Computed values

Q: What does r²SCAN give for Ga12 Lu4 Ni1 [Im3̄m, cubic]?
A: The bulk modulus K is 90 GPa.

Task: estimate the r²SCAN result for KPt2S3 [R-3m].
Answer: average K Bader charge 0.84 e, average Pt Bader charge 0.26 e and average S Bader charge -0.46 e